DFT results

## intermetallic LiTb2Ni2 (P4/mbm, No. 127)
DFT-r2SCAN results
shear modulus of elasticity: 25 GPa
Young's modulus E: 66 GPa

## cesium hexafluorotantalate(V) (CsTaF6) (R-3m, No. 166)
DFT-r2SCAN results
shear modulus of elasticity: 5 GPa
Young's modulus E: 13 GPa

## La6UN8 (lanthanum uranium nitride) (Fm-3m, No. 225)
DFT-r2SCAN results
shear modulus of elasticity: 64 GPa
Young's modulus E: 165 GPa

## As1 F10 K2 Sb1 (P1, No. 1)
r²SCAN+rVV10 results
shear modulus of elasticity: 9 GPa
Young's modulus E: 23 GPa